Calculated properties

Compound  Space group  Theory  Bulk modulus B_0 [GPa]
MgHgO2  R-3m  DFT-r2SCAN  107
BaMg2F6  P4/mmm  DFT-r2SCAN  80
rhombohedral MoBe3  R-3m  DFT-r2SCAN  184
Hf4C3Sb  P63/mmc  DFT-r2SCAN  189